Simulation summary

Al$_4$TeSe$_2$S (P3m1), point defect I$_\text{S}$, 1 in every 4 substituted
functional: DFT-LDA
remark: doubtful
net spin moment of the cell: 0.124 μB
largest spin moment on one atom: 0.028 μB